Calculated properties

compound; system; method; Al self-force constant along the softest principal axis [eV/Å²]; on-site force constant of Al along the intermediate principal axis [eV/Å²]; on-site force constant of Al along the stiffest direction [eV/Å²]
4H-CSi; Al interstitial (Al_i), 4H polytype, charge +1; r2SCAN meta-GGA; 19.1; 22.5; 41.0